third transition state in the aqueous cleavage of the Ta-O bond of TaO(OH)2-OTaO(OH)2 (a cluster model of Ta2O5) by HO2⁻ (keeping its O-O bond), 3 further explicit waters, etchant at 1 mol/L, a path on which the metal first binds the new group; at this point: H transfer by ωB97M-V/SMD//B3LYP-D4 → WBI of the Ta–O bond to the leaving group 0.65, IAO atomic charge at the Ta centre 1.93 e, IAO partial charge of the leaving oxygen atom -0.82 e
the second transition state in the aqueous cleavage of the Ta-O bond of TaO(OH)2-OTaO(OH)2 (a cluster model of Ta2O5) by F⁻, 2 further explicit waters, etchant at 1 mol/L, a path on which the metal first binds the new group; at this point: Ta-O breaks by ωB97M-V/SMD//B3LYP-D4 → WBI of the Ta–O bond to the leaving group 0.06, IAO atomic charge at the Ta centre 1.97 e, IAO partial charge of the leaving oxygen atom -0.81 e